Computed values

With r²SCAN, we obtain for BaRhCu (P-6m2, No. 187) an unscreened free-carrier plasma energy ħω_p of 2.02 eV, a minimum principal-axis bare plasma energy ħω_p,min of 1.88 eV, a lowest plasmon energy of 7.63 eV, a total solar absorptance of an opaque surface of 51 %, a visible light transmittance of a 10 nm film of 30 % and a spectral width of the indefinite-permittivity range of 0.00 eV.

Calculations on Th6AsP2S3 (C2/m, No. 12) with r²SCAN yield an unscreened free-carrier plasma energy ħω_p of 4.91 eV, a minimum principal-axis bare plasma energy ħω_p,min of 4.64 eV, a lowest plasmon energy of 13.52 eV, a LSPR quality factor −ε′/ε″ (λ = 633 nm) of 1.2, a total solar absorptance of an opaque surface of 37 % and a visible light transmittance of a 10 nm film of 67 %.

Calculations on LiPd2Al4 (R-3m) with r²SCAN yield an unscreened free-carrier plasma energy ħω_p of 7.76 eV, a minimum principal-axis bare plasma energy ħω_p,min of 7.49 eV, a lowest plasmon energy of 2.39 eV, a transparency bandwidth above the plasmon resonance of 0.00 eV, a LSPR quality factor −ε′/ε″ (λ = 633 nm) of 3.5 and a total solar absorptance of an opaque surface of 25 %.

With r²SCAN, we obtain for Sc4Ni3Pt2 (C2/m, No. 12) an unscreened free-carrier plasma energy ħω_p of 3.89 eV, a minimum principal-axis bare plasma energy ħω_p,min of 3.21 eV, a lowest plasmon energy of 12.12 eV, a total solar absorptance of an opaque surface of 43 %, a visible light transmittance of a 10 nm film of 30 % and a spectral width of the indefinite-permittivity range of 0.00 eV.

Calculations on Ca5YTe6 (C2/m) with r2SCAN+rVV10 yield an unscreened free-carrier plasma energy ħω_p of 2.59 eV, a lowest plasmon energy of 1.03 eV, a transparency bandwidth above the plasmon resonance of 1.87 eV, a total solar absorptance of an opaque surface of 75 %, a visible light transmittance of a 10 nm film of 87 % and a spectral width of the indefinite-permittivity range of 0.00 eV.

With r²SCAN, we obtain for CaMg4Pd5 (P4/mmm, No. 123) an unscreened free-carrier plasma energy ħω_p of 5.92 eV, a minimum principal-axis bare plasma energy ħω_p,min of 5.02 eV, a LSPR quality factor −ε′/ε″ (λ = 633 nm) of 1.1, a total solar absorptance of an opaque surface of 26 %, a visible light transmittance of a 10 nm film of 40 % and a spectral width of the indefinite-permittivity range of 0.00 eV.

With r²SCAN, we obtain for HfRh6Ge3P (P-6m2, No. 187) an unscreened free-carrier plasma energy ħω_p of 3.08 eV, a minimum principal-axis bare plasma energy ħω_p,min of 3.00 eV, a lowest plasmon energy of 21.17 eV, a total solar absorptance of an opaque surface of 48 %, a visible light transmittance of a 10 nm film of 19 % and a spectral width of the indefinite-permittivity range of 0.00 eV.

Calculations on Y3RhPt2InGe2 (Amm2, No. 38) with r²SCAN yield an unscreened free-carrier plasma energy ħω_p of 3.68 eV, a minimum principal-axis bare plasma energy ħω_p,min of 2.33 eV, a lowest plasmon energy of 14.97 eV, a total solar absorptance of an opaque surface of 50 %, a visible light transmittance of a 10 nm film of 25 % and a spectral width of the indefinite-permittivity range of 0.00 eV.

With r²SCAN, we obtain for Ba2InGa4Ge3 (P-4m2) an unscreened free-carrier plasma energy ħω_p of 4.55 eV, a minimum principal-axis bare plasma energy ħω_p,min of 0.95 eV, a lowest plasmon energy of 12.01 eV, a total solar absorptance of an opaque surface of 38 %, a visible light transmittance of a 10 nm film of 17 % and a spectral width of the indefinite-permittivity range of 0.00 eV.

Calculations on AgZn6Ga (Amm2, No. 38) with r²SCAN yield an unscreened free-carrier plasma energy ħω_p of 8.54 eV, a minimum principal-axis bare plasma energy ħω_p,min of 8.33 eV, a lowest plasmon energy of 12.15 eV, a LSPR quality factor −ε′/ε″ (λ = 633 nm) of 3.8, a total solar absorptance of an opaque surface of 11 % and a visible light transmittance of a 10 nm film of 22 %.

With r²SCAN, we obtain for hexagonal Laves phase LaOs2 an unscreened free-carrier plasma energy ħω_p of 3.76 eV, a minimum principal-axis bare plasma energy ħω_p,min of 3.30 eV, a lowest plasmon energy of 14.40 eV, a LSPR quality factor −ε′/ε″ (λ = 633 nm) of 0.15, a total solar absorptance of an opaque surface of 36 % and a visible light transmittance of a 10 nm film of 15 %.

With r2SCAN+rVV10, we obtain for BaBiAs2 (C2/m, No. 12) an unscreened free-carrier plasma energy ħω_p of 1.50 eV, a minimum principal-axis bare plasma energy ħω_p,min of 0.88 eV, a lowest plasmon energy of 12.21 eV, a total solar absorptance of an opaque surface of 56 %, a visible light transmittance of a 10 nm film of 28 % and a spectral width of the indefinite-permittivity range of 0.00 eV.

Calculations on Ru5ZnAl6 (Immm, No. 71) with r²SCAN yield an unscreened free-carrier plasma energy ħω_p of 3.94 eV, a minimum principal-axis bare plasma energy ħω_p,min of 3.33 eV, a lowest plasmon energy of 22.47 eV, a total solar absorptance of an opaque surface of 47 %, a visible light transmittance of a 10 nm film of 28 % and a spectral width of the indefinite-permittivity range of 0.00 eV.

Calculations on ZrPd6Pt2 (C2/m, No. 12) with r²SCAN yield an unscreened free-carrier plasma energy ħω_p of 3.64 eV, a minimum principal-axis bare plasma energy ħω_p,min of 3.21 eV, a lowest plasmon energy of 8.53 eV, a LSPR quality factor −ε′/ε″ (λ = 633 nm) of 0.42, a total solar absorptance of an opaque surface of 34 % and a visible light transmittance of a 10 nm film of 21 %.

Calculations on UNi2Al3 (P6/mmm, No. 191) with r²SCAN yield an unscreened free-carrier plasma energy ħω_p of 3.00 eV, a minimum principal-axis bare plasma energy ħω_p,min of 2.07 eV, a lowest plasmon energy of 16.36 eV, a total solar absorptance of an opaque surface of 43 %, a visible light transmittance of a 10 nm film of 27 % and a spectral width of the indefinite-permittivity range of 0.00 eV.

Calculations on LaAu2ZnGe (I-4m2, No. 119) with r²SCAN yield an unscreened free-carrier plasma energy ħω_p of 4.73 eV, a minimum principal-axis bare plasma energy ħω_p,min of 3.77 eV, a lowest plasmon energy of 12.59 eV, a LSPR quality factor −ε′/ε″ (λ = 633 nm) of 0.28, a total solar absorptance of an opaque surface of 39 % and a visible light transmittance of a 10 nm film of 24 %.

With r²SCAN, we obtain for Th3Ni4Si4 (Immm, No. 71) an unscreened free-carrier plasma energy ħω_p of 3.18 eV, a minimum principal-axis bare plasma energy ħω_p,min of 2.95 eV, a lowest plasmon energy of 15.82 eV, a total solar absorptance of an opaque surface of 47 %, a visible light transmittance of a 10 nm film of 27 % and a spectral width of the indefinite-permittivity range of 0.00 eV.

With r²SCAN, we obtain for CsPb2F7 (Cmmm, No. 65) an unscreened free-carrier plasma energy ħω_p of 2.43 eV, a minimum principal-axis bare plasma energy ħω_p,min of 1.59 eV, a lowest plasmon energy of 2.02 eV, an interband threshold energy Eib of 4.64 eV, a transparency bandwidth above the plasmon resonance of 2.62 eV and a total solar absorptance of an opaque surface of 68 %.

With r²SCAN, we obtain for Th2Zn17-type Sm2Zn17 an unscreened free-carrier plasma energy ħω_p of 4.35 eV, a minimum principal-axis bare plasma energy ħω_p,min of 4.27 eV, a lowest plasmon energy of 12.59 eV, a total solar absorptance of an opaque surface of 36 %, a visible light transmittance of a 10 nm film of 14 % and a spectral width of the indefinite-permittivity range of 0.00 eV.

Calculations on Pt2AuIn (P4/mmm, No. 123) with r²SCAN yield an unscreened free-carrier plasma energy ħω_p of 3.38 eV, a minimum principal-axis bare plasma energy ħω_p,min of 3.12 eV, a lowest plasmon energy of 20.06 eV, a LSPR quality factor −ε′/ε″ (λ = 633 nm) of 0.31, a total solar absorptance of an opaque surface of 38 % and a visible light transmittance of a 10 nm film of 21 %.

Calculations on Mg3In4Bi (C2/m, No. 12) with r²SCAN yield an unscreened free-carrier plasma energy ħω_p of 7.20 eV, a minimum principal-axis bare plasma energy ħω_p,min of 5.62 eV, a lowest plasmon energy of 11.56 eV, a LSPR quality factor −ε′/ε″ (λ = 633 nm) of 1.6, a total solar absorptance of an opaque surface of 16 % and a visible light transmittance of a 10 nm film of 15 %.

Calculations on CeCo2Si2 (I4/mmm, No. 139) with r²SCAN yield an unscreened free-carrier plasma energy ħω_p of 3.46 eV, a minimum principal-axis bare plasma energy ħω_p,min of 3.31 eV, a lowest plasmon energy of 16.25 eV, a LSPR quality factor −ε′/ε″ (λ = 633 nm) of 0.06, a total solar absorptance of an opaque surface of 47 % and a visible light transmittance of a 10 nm film of 33 %.

Calculations on Ba2Ga7Si (P-4m2, No. 115) with r²SCAN yield an unscreened free-carrier plasma energy ħω_p of 4.92 eV, a minimum principal-axis bare plasma energy ħω_p,min of 1.79 eV, a lowest plasmon energy of 12.14 eV, a LSPR quality factor −ε′/ε″ (λ = 633 nm) of 0.01, a total solar absorptance of an opaque surface of 38 % and a visible light transmittance of a 10 nm film of 17 %.

Calculations on Ca2Mg3Ag4 (Cmce) with r²SCAN yield an unscreened free-carrier plasma energy ħω_p of 4.90 eV, a minimum principal-axis bare plasma energy ħω_p,min of 4.52 eV, a lowest plasmon energy of 9.31 eV, a LSPR quality factor −ε′/ε″ (λ = 633 nm) of 2.4, a total solar absorptance of an opaque surface of 16 % and a visible light transmittance of a 10 nm film of 43 %.

With r²SCAN, we obtain for Ni5GeB2 (I4/mcm) an unscreened free-carrier plasma energy ħω_p of 3.74 eV, a minimum principal-axis bare plasma energy ħω_p,min of 3.19 eV, a lowest plasmon energy of 21.37 eV, a LSPR quality factor −ε′/ε″ (λ = 633 nm) of 0.29, a total solar absorptance of an opaque surface of 41 % and a visible light transmittance of a 10 nm film of 31 %.

Calculations on Ru2AlSn (P4/mmm, No. 123) with r²SCAN yield an unscreened free-carrier plasma energy ħω_p of 5.92 eV, a lowest plasmon energy of 20.46 eV, a total solar absorptance of an opaque surface of 47 %, a visible light transmittance of a 10 nm film of 33 %, a spectral width of the indefinite-permittivity range of 0.00 eV and an average interband ε₂ between 800 and 2500 nm of 5.9.

With r²SCAN, we obtain for ZrFe5 (P6/mmm, No. 191) an unscreened free-carrier plasma energy ħω_p of 4.47 eV, a minimum principal-axis bare plasma energy ħω_p,min of 4.21 eV, a lowest plasmon energy of 9.24 eV, a LSPR quality factor −ε′/ε″ (λ = 633 nm) of 0.15, a total solar absorptance of an opaque surface of 40 % and a visible light transmittance of a 10 nm film of 22 %.

Calculations on Ca2Rh5Ge4 (Fmmm, No. 69) with r²SCAN yield an unscreened free-carrier plasma energy ħω_p of 3.89 eV, a minimum principal-axis bare plasma energy ħω_p,min of 1.99 eV, a lowest plasmon energy of 16.92 eV, a LSPR quality factor −ε′/ε″ (λ = 633 nm) of 0.18, a total solar absorptance of an opaque surface of 44 % and a visible light transmittance of a 10 nm film of 35 %.

With r²SCAN, we obtain for Mg14GaSb (Amm2) an unscreened free-carrier plasma energy ħω_p of 4.86 eV, a minimum principal-axis bare plasma energy ħω_p,min of 4.60 eV, a lowest plasmon energy of 11.71 eV, a LSPR quality factor −ε′/ε″ (λ = 633 nm) of 1.9, a total solar absorptance of an opaque surface of 14 % and a visible light transmittance of a 10 nm film of 19 %.

Calculations on Y4MgRuCu2 (R-3m, No. 166) with r²SCAN yield an unscreened free-carrier plasma energy ħω_p of 4.07 eV, a minimum principal-axis bare plasma energy ħω_p,min of 3.95 eV, a lowest plasmon energy of 12.17 eV, a LSPR quality factor −ε′/ε″ (λ = 633 nm) of 0.03, a total solar absorptance of an opaque surface of 43 % and a visible light transmittance of a 10 nm film of 31 %.

With r²SCAN, we obtain for MgAg7Al4 (P-3m1, No. 164) an unscreened free-carrier plasma energy ħω_p of 7.44 eV, a minimum principal-axis bare plasma energy ħω_p,min of 7.09 eV, a lowest plasmon energy of 11.04 eV, a LSPR quality factor −ε′/ε″ (λ = 633 nm) of 0.19, a total solar absorptance of an opaque surface of 30 % and a visible light transmittance of a 10 nm film of 18 %.

Calculations on Ta3Pd7Au2 (I4/mmm, No. 139) with r²SCAN yield an unscreened free-carrier plasma energy ħω_p of 3.97 eV, a minimum principal-axis bare plasma energy ħω_p,min of 2.55 eV, a lowest plasmon energy of 21.20 eV, a total solar absorptance of an opaque surface of 47 %, a visible light transmittance of a 10 nm film of 16 % and a spectral width of the indefinite-permittivity range of 0.00 eV.